monoclinic Ga2O3, sulfur–oxygen defect pair (S_O–O_i) by HSE06 => binding energy of the complex ((S_O–O_i)× from S_O× + O_i×, isolated defects minus complex) 1.45 eV, binding energy of the complex ((S_O–O_i)′′ from S_O× + O_i′′, isolated defects minus complex) -0.19 eV